| Formula | Case | Method | ⟨d_NN⟩ [Å] | Thickness between the outermost atoms [Å] | Nearest-neighbour separation between a substitutional atom and the host film [Å] |
|---|---|---|---|---|---|
| MgZrAg | (110)-oriented slab, roughly 12 angstroms thick, using the ordered phase's crystallographic axes, outermost silver atoms replaced by gold | DFT-PBEsol | 2.803 | 9.700 | 2.756 |